Computed values

PBEsol predicts that the (100) face of FeB-type TiSi [Pnma] (film thickness 6.5 Å) (remark: doubtful) has an electronic density of states near the Fermi level (within about 0.2 eV) of 0.559 states/eV per atom. PBEsol predicts that MgCdTe2 [P3m1] has a calculated band gap Eg of 1.31 eV.